Calculated properties

KNbO3 [Pm] by GW (G0W0@LDA) → calculated smallest direct gap 4.224 eV